## ordered Cd0.25Zn0.75Se0.5Te0.5 (#156), mercury substituting for cadmium, 1 in 4
DFT-LDA results
remark: doubtful: it includes the strain energy of another functional's geometry
energy of substitution: 0.49 eV

## CuMgO2 (#67), silver substituting for copper, 1 in 8
BEEF-vdW results
remark: doubtful: it includes the strain energy of another functional's geometry
energy of substitution: 1.40 eV

## La2SiO5 (lanthanum oxyorthosilicate) (#14), scandium substituting for lanthanum (8-fold site), 1 in 8
r2SCAN+rVV10 results
energy of substitution: 1.46 eV

## Co3FeSc2 (#166), hafnium substituting for scandium, 1 in 8
HSE results
remark: doubtful: it includes the strain energy of another functional's geometry
energy of substitution: 0.11 eV

## Heusler Ga2RhLi, iron substituting for rhodium, 1 in 8
GGA-PBEsol results
energy of substitution: 1.46 eV

## A15 AuTa3, copper substituting for gold, 1 in 8
GGA-PBEsol results
energy of substitution: 0.56 eV

## ordered Rb0.5K0.5FeSe2 (#5), antimony substituting for selenium (5-fold site), 1 in 16
GGA-PBEsol results
remark: doubtful
energy of substitution: 1.82 eV

## ordered Sn0.25Ge0.75 (#122), gallium substituting for tin, 1 in 8
GGA-PBEsol results
energy of substitution: 0.00 eV

## Ag4TeO4S (#198), cadmium substituting for silver (3-fold site), 1 in 16
vdW-DF2 results
remark: doubtful: it includes the strain energy of another functional's geometry
energy of substitution: -0.49 eV

## Ca3SiO (Imma), Na substituting for Ca (11-fold site), 1 in 18
PBEsol+D3(BJ) results
remark: doubtful: it includes the strain energy of another functional's geometry
energy of substitution: 1.31 eV

## chalcopyrite copper aluminium diselenide, lithium substituting for aluminum, 1 in 8
vdW-DF2 results
remark: doubtful: it includes the strain energy of another functional's geometry
energy of substitution: 0.46 eV

## In6P3AsSb2 (Pm), N substituting for P (site 2 of 3), 1 in 6
SOGGA results
energy of substitution: 1.52 eV

## Ga2Co2Y (#67), titanium substituting for yttrium, 1 in 6
MACE-MPA-0 (machine-learned potential) results
energy of substitution: 1.43 eV

## ordered In0.125Al0.875P0.25As0.75 (#6), lead substituting for aluminum (site 6 of 7), 1 in 14
GGA-PBEsol results
energy of substitution: 2.01 eV

## Ag3Sr7 (#186), gold substituting for silver, 1 in 12
optPBE-vdW results
remark: doubtful: it includes the strain energy of another functional's geometry
energy of substitution: -1.13 eV

## Th3P4-type La3Te4, selenium substituting for tellurium, 1 in 16
r2SCAN+SOC results
remark: doubtful: it includes the strain energy of another functional's geometry
energy of substitution: -0.60 eV